Calculated properties

formula & theory & remark & result \\
\hline
Cu2O, doped with 10^18 cm⁻³ Na, grown at 600 °C with anion share 0.2 and 10^−2 bar of hydrogen, annealed at 400 °C & VASP (PBEsol) & hydrogen from H2 or its compound with the anion, whichever gives it the lower chemical potential & thermal ionisation energy of the acceptor 0.145 eV \\
Ge:Ga ([Ga] = 10^20.33 cm⁻³) grown at 900 °C & HSE (25% exact exchange in Si, 33% in Ge) & - & thermal ionisation energy of the acceptor 0.00983 eV \\
4H-SiC, doped with 10^20.2 cm⁻³ Al and 10^19 cm⁻³ N, grown at 1600 °C with anion share 1 & HSE06 with charged-cell correction & - & thermal ionisation energy of the acceptor 0.213 eV \\
Mg-doped Ga$_{2}$O$_{3}$ (10^15 cm⁻³) grown at 850 °C with an anion share of 1 & our DFT code (r²SCAN) & - & thermal ionisation energy of the acceptor 0.385 eV \\
magnesium-doped CuScO$_{2}$ with a dopant concentration of 10^19.5 cm⁻³, annealed at 250 °C after growth at 250 °C, an anion share of 1, a copper share of 0.5 and a hydrogen partial pressure of 10^−0.5 bar & HSE06 with PBEsol spin-orbit shift & hydrogen from H2 or its compound with the anion, whichever gives it the lower chemical potential & thermal ionisation energy of the acceptor 0.256 eV \\
GaSb grown in a hydrogen ambient (10^−3 bar, 700 °C, anion share 1) with Zn at a doping level of 10^19.5 cm⁻³ and given a post-growth anneal at 350 °C & HSE (33% exact exchange) with PBEsol spin-orbit shift & - & thermal ionisation energy of the acceptor 0.0106 eV \\
GeO$_{2}$ grown in a hydrogen ambient (10^0 bar, 1300 °C, anion share 1) with Ga at a doping level of 10^15 cm⁻³ and given a post-growth anneal at 1100 °C & HSE (33% exact exchange) with charged-cell correction & hydrogen from H2 or its compound with the anion, whichever gives it the lower chemical potential & thermal ionisation energy of the acceptor 0.682 eV \\
aluminum-doped GeO$_{2}$ containing 45 mol% SnO$_{2}$, with a dopant concentration of 10^15.85 cm⁻³, after growth in 10^−4 bar of hydrogen at 1000 °C and anion share 0.66 & HSE (33% exact exchange) with charged-cell correction & hydrogen from H2 or its compound with the anion, whichever gives it the lower chemical potential & thermal ionisation energy of the acceptor 0.915 eV \\
CuI, doped with 10^19 cm⁻³ Li, grown at 150 °C with anion share 0.85 & HSE (33% exact exchange) with PBEsol spin-orbit shift & - & thermal ionisation energy of the acceptor 0.150 eV \\
tantalum-doped MoS$_{2}$ containing 10 mol% WS$_{2}$, with a dopant concentration of 10^20.2 cm⁻³, after growth in 10^−2 bar of hydrogen at 1100 °C and anion share 0.75 followed by annealing at 500 °C & HSE06 with charged-cell correction & hydrogen from H2 or its compound with the anion, whichever gives it the lower chemical potential & thermal ionisation energy of the acceptor 0.176 eV \\
cubic GaN doped with magnesium to a concentration of 10^15.6 cm⁻³ and annealed at 800 °C after growth at 1150 °C, anion share 1 and a hydrogen pressure of 10^−1 bar & VASP (PBEsol with hybrid band edges) & hydrogen from H2 or its compound with the anion, whichever gives it the lower chemical potential & thermal ionisation energy of the acceptor 0.127 eV \\
(Li, Al)-codoped ZnTe (10^20.4 and 10^20.2 cm⁻³, respectively) grown at 1000 °C and an anion share of 0.8 & VASP (PBEsol with hybrid band edges) & - & thermal ionisation energy of the acceptor 0.0447 eV; log₁₀ solid solubility (cm⁻³) 21.12; μ − μ$_{sat}$ -0.148 eV \\
Mg-doped cubic AlN (10^16 cm⁻³) grown at 960 °C with an anion share of 1 & VASP (PBEsol) & - & thermal ionisation energy of the acceptor 0.252 eV \\
diamond (C), doped with 10^19.6 cm⁻³ B, grown at 1700 °C & HSE (25% exact exchange, 33% in cubic BN) & - & thermal ionisation energy of the acceptor 0.318 eV \\
GaP grown in a hydrogen ambient (10^−2 bar, 1000 °C, anion share 0.4) with Zn at a doping level of 10^17.6 cm⁻³ and given a post-growth anneal at 500 °C & HSE (33% exact exchange) with charged-cell correction & - & thermal ionisation energy of the acceptor 0.0474 eV \\
Be-doped GaAs (10^20.1 cm⁻³) grown at 900 °C with an anion share of 0.56 & HSE (33% exact exchange) with PBEsol spin-orbit shift & - & thermal ionisation energy of the acceptor 0.0205 eV \\
ZnO grown in a hydrogen ambient (10^0 bar, 1050 °C, anion share 0.97) with Li at a doping level of 10^17.8 cm⁻³ and given a post-growth anneal at 1000 °C & HSE (33% exact exchange) with charged-cell correction & hydrogen from H2 or its compound with the anion, whichever gives it the lower chemical potential & thermal ionisation energy of the acceptor 0.499 eV \\
Si with 8% Ge, doped with 10^20.7 cm⁻³ Ga, grown at 800 °C & HSE (25% exact exchange in Si, 33% in Ge) & - & thermal ionisation energy of the acceptor 0.0480 eV \\
GaAs with 5% GaP, doped with 10^16 cm⁻³ Zn, grown at 700 °C with anion share 0.89 and 10^−2 bar of hydrogen, annealed at 500 °C & our DFT code (r²SCAN) & - & thermal ionisation energy of the acceptor 0.0233 eV; μ − μ$_{sat}$ -1.31 eV \\
Zn-doped CuGaS$_{2}$ (10^20 cm⁻³) grown at 950 °C with an anion share of 1 and a Cu share of 1 & VASP (PBEsol) & - & thermal ionisation energy of the acceptor 0.0851 eV; μ − μ$_{sat}$ -0.345 eV \\
phosphorus-doped ZnTe containing 10 mol% CdTe, with a dopant concentration of 10^19.12 cm⁻³, after growth in 10^0 bar of hydrogen at 1000 °C and anion share 0.33 followed by annealing at 400 °C & HSE (33% exact exchange) with PBEsol spin-orbit shift & - & thermal ionisation energy of the acceptor 0.0452 eV \\
Zn-doped CuInSe$_{2}$ (10^17.2 cm⁻³) grown at 850 °C with an anion share of 1 and a Cu share of 1 & HSE with 33% exact exchange & - & thermal ionisation energy of the acceptor 0.0386 eV \\
(Zn, Ag)-codoped CuGaSe$_{2}$ (10^16 and 10^20.4 cm⁻³, respectively) annealed at 400 °C following growth at 950 °C with anion share 1, copper share 1 and a hydrogen partial pressure of 10^−2 bar & our DFT code (r²SCAN) & - & thermal ionisation energy of the acceptor 0.0408 eV \\
Be-doped (10^20.5 cm⁻³) AlSb alloyed with 15% AlAs and grown at 900 °C with an anion share of 0.7 & our DFT code (r²SCAN) & - & thermal ionisation energy of the acceptor 0.0336 eV \\
Na-doped SnS (10^20.35 cm⁻³) grown at 700 °C with an anion share of 1 & HSE (33% exact exchange) & - & thermal ionisation energy of the acceptor 0.00140 eV \\
cubic GaN with 20% cubic AlN, doped with 10^16.2 cm⁻³ Mg, grown at 950 °C with anion share 1 and 10^0 bar of hydrogen, annealed at 800 °C & VASP (PBEsol with hybrid band edges) & hydrogen from H2 or its compound with the anion, whichever gives it the lower chemical potential & thermal ionisation energy of the acceptor 0.190 eV \\
Zn-doped (10^19.2 cm⁻³) GaSb alloyed with 20% GaAs and grown at 680 °C with an anion share of 0.42 & HSE (33% exact exchange) with PBEsol spin-orbit shift & - & thermal ionisation energy of the acceptor 0.0132 eV \\
ZnSe, doped with 10^17.7 cm⁻³ Na and 10^16 cm⁻³ Be, grown at 1000 °C with anion share 0.9 & HSE (33% exact exchange) with PBEsol spin-orbit shift & - & thermal ionisation energy of the acceptor 0.0820 eV \\
4H polytype of SiC containing 10^20.25 Al dopant atoms/cm³ after growth at 2100 °C in a 10^−1 bar hydrogen ambient with anion share 1 & HSE06 with charged-cell correction & hydrogen from H2 or its compound with the anion, whichever gives it the lower chemical potential & thermal ionisation energy of the acceptor 0.213 eV \\
BP, doped with 10^19.9 cm⁻³ Si, grown at 1100 °C with anion share 0 & HSE06 (33% exact exchange in cubic BN) with charge corrections & - & thermal ionisation energy of the acceptor 0.0895 eV \\
WSe2, doped with 10^20.7 cm⁻³ Nb, grown at 1100 °C with anion share 0.55 & HSE06 with charged-cell correction & - & thermal ionisation energy of the acceptor 0.139 eV \\
CuAlO2, doped with 10^17.6 cm⁻³ Zn, grown at 1100 °C with anion share 1 and copper share 1 & VASP (PBEsol with hybrid band edges) & - & thermal ionisation energy of the acceptor 0.541 eV; μ − μ$_{sat}$ -0.280 eV \\